First-principles data

When the reaction SiH2Cl2* → SiH2Cl* + Cl* on Si-terminated NiSi2(111) precovered with 15.6 Ni per nm² (1.15 nm² cell) is calculated with RPBE//rev-vdW-DF2 (remark: not checked against measurements; an adsorbed state may be short-lived; it may split as it lands), the ΔrE for separately adsorbed species is -0.05 eV. When MgZnO₂ in space group Pmc2₁ doped to 1.3×10²¹ cm⁻³ with Mo on the Zn sublattice (6.25% of sites) (ordered alloy, periodic array of neutral dopants, at the undoped r2SCAN lattice, site symmetry 1, no spin-orbit coupling) is calculated with r2SCAN (remark: not checked against measurements), the calculated host Eg without dopants is 2.658 eV. We ran r2SCAN+rVV10//rev-vdW-DF2 on Si3H8 adsorbed on Si-terminated NbSi2(10-12) precovered with 6.5 Br per nm² (1.53 nm² cell) (remark: the same calculation in rev-vdW-DF2 missed its lab check on clean surfaces; the surface itself rearranges; an adsorbed state may be short-lived; it may split as it lands; it binds differently on the clean surface) and found that its weakening of adsorption relative to the clean surface (positive if weaker) is 1.16 eV. We ran r2SCAN+rVV10 on S-covered Cu(100) at a coverage of 15.8 S atoms/nm², starting from the clean surface (1.01 nm^2 surface supercell) (remark: a rebuilt layer, which a real surface needn't reach; this method missed its lab check on level shifts) and found that its E_vac − EF is 5.58 eV and its Φ(modified) − Φ(unmodified) is 0.98 eV. We ran transition-state theory on HSE06-D3(BJ)//r2SCAN+rVV10 on the ligand transfer F* + Zn(C2H5)2 → C2H5* + ZnF(C2H5), which hands C2H5 to the added Zr atom (originally bonded to 6 F) on β-ZrF₄(100) + 1 ZrF₄ unit (1.54 nm^2 surface supercell) (remark: r2SCAN+rVV10 missed its lab check on barriers; a lower path may exist; the products lie above the transition state) and found that its log10 k (k in s⁻¹) at 150 °C, starting from the adsorbed state is 8.7, its log10 k (k in s⁻¹) at 250 °C, starting from the adsorbed state is 9.4 and its log10 k (k in s⁻¹) at 350 °C, starting from the adsorbed state is 9.9. When S trapped at a vacancy of W in WC (P-6m2) (S next to 2 C, including the vacancy's formation, S taken from S2 gas, removed W referred to the pure element) is calculated with RPBE on rescaled r2SCAN geometries (remark: not checked against measurements), the solution energy E_sol excluding zero-point energy is 6.18 eV and the solution energy E_sol with r²SCAN ZPE is 6.21 eV. We ran r2SCAN+rVV10 on Hf₀.₇₅Zr₀.₂₅O₂ (polar orthorhombic Pca2₁) doped with Ca on 3.12% of the cation sublattice and charge-balanced by vacancies on 1.56% of O sites (zero external stress, single Hf₂₃Zr₈CaO₆₃ SQS cell, concerted ferroelectric switching via tetragonal geometry) (remark: not checked against measurements) and found that its activation barrier for ferroelectric switching is 57.4 meV per formula unit, its E_reversed − E_initial (dopants fixed in place) is 16.5 meV per formula unit and its spontaneous polarisation along c, taken as half the switched charge is 49.3 μC/cm². We ran r2SCAN+rVV10 on layered hexagonal (held flat) GaN with Mg on 16.7% of the cation sites and Ti on 16.7% of the cation sites (clamped to the wurtzite phase's (0001) plane at 0% biaxial strain, one quasi-random Ga32Mg8Ti8N48 cell) (remark: not checked against measurements) and found that its cell length a is 3.229 Å and its cell length c is 4.795 Å. When the band of the Si-O stretch of O bonded to Hf and Si (mixed with the bend of OH bonded to Si; one mode per cell) at the reacting site after the step O-H* + HfCl4 → O-HfCl3* + HCl on Si(111), with one OH on each top Si atom (1.2 nm² cell) is calculated with PBEsol (remark: not checked against measurements; an idealized termination; the product may have lower forms), the out-of-plane IR intensity per cell is 170 km/mol. When Si on C's site next to interstitial F in 4H-SiC (P63mc) (on the hexagonal site of C, net spin 0 μB at charge +1 and 1 μB at charge 0, in a metastable form at charge +1) is calculated with HISS + one-dimensional multiphonon theory with HSE06 coupling (remark: one charge is never the lowest (negative U); one vibration describes it poorly; such values missed their lab check badly, and real capture can be far faster), the direct multiphonon hole capture cross-section at 300 K, charge state 0 is 1.4e-16 cm². When O on As's site next to Si on Ga's site in zinc-blende GaAs (F-43m) (charge +1, spin 1/2, about C1 symmetry, nucleus: Si with 1 O at 1.62 Å and 3 As at 2.38 to 2.48 Å, part of the defect, 3.96 Å from the atom with the most spin) is calculated with r2SCAN on HSE06 geometries (remark: this charge is never the stable one; rough, as it's sensitive to the k-mesh; the isotropic part lacks core polarization), the isotropic part of the ²⁹Si hyperfine tensor is -1.65 MHz and the axial component b of the ²⁹Si hyperfine tensor (A∥ = a + 2b) is -1.77 MHz. We ran ωB97M-V/C-PCM//B3LYP-D4 on Ti(OH)F₂–OTi(OH)₃ + H2O (aqueous Ti–O cleavage, TiO₂ cluster model) (microsolvated by 3 additional waters, hydrolysis in pure water) (remark: this method missed its lab check; the metal has fewer neighbors than in many solids, so may react far more easily than its film; the metal may hold too few waters; ωB97M-V's barriers on metals are below measured ones; forms with a further bridge, which can be much lower, were left out) and found that its Δ‡G at 25 °C (greatest increase from the reactants or any preceding local minimum) is 60.6 kJ/mol and its per-bond log10 TST rate (rate in s⁻¹) in water alone at T = 25 °C is 2.2. We ran r2SCAN on an As atom on the Si site of a Si dangling bond backed by three N, near the interface of Si₃N₄ on the polar faces of GaN (1.0 Å into amorphous Si₃N₄ from interface 2 (N face, (0001̄), of GaN)) (remark: one site in one model; one charge is only metastable; includes a wider rearrangement of the stack; the same calculation in HSE06 missed its lab check) and found that its energy of the 0/-2 transition level relative to the valence-band edge of GaN is 2.76 eV. When an O atom (neighbours Ga at 1.85 Å (which has 4 O), In at 2.09 Å (5 O), In at 2.14 Å (4 O); 2.57 Å from the defect) at an O vacancy (charge +2; the missing O was bonded to 3 In; nearest metals In at 2.2 Å, In at 2.4 Å, In at 2.7 Å, Ga at 2.8 Å and Zn at 3.3 Å) in amorphous InGaZnO_x (In/Ga/Zn molar ratio 2/3/1) is calculated with HSE06 on r2SCAN geometries (remark: such values missed their lab check; a learned potential made the glass), the electric quadrupole coupling constant C_Q of the O-17 nucleus is 6.51 MHz and the EFG asymmetry parameter η is 0.41. We ran LAK on r2SCAN geometries on an O atom (bonded to 1 In and 2 Ga at 1.83 to 2.11 Å) in amorphous InGaZnO_x (In/Ga/Zn molar ratio 3/2/1) (quenched sample no. 6, free of defects) (remark: such values missed their lab check; a learned potential made the glass) and found that its electric quadrupole coupling constant C_Q of the O-17 nucleus is 4.54 MHz. We ran HSE06 on the Zr(Hf)-In(Hf) associate in m-HfO₂ (charge +1, spin 1, about C1 symmetry, nucleus: In with 6 O at 2.08 to 2.33 Å, part of the defect, 2.2 Å from the atom with the most spin) (remark: the isotropic part lacks core polarization) and found that its ¹¹⁵In isotropic hyperfine constant is -106 MHz and its b(¹¹⁵In) (A∥ = a + 2b) is 1.65 MHz.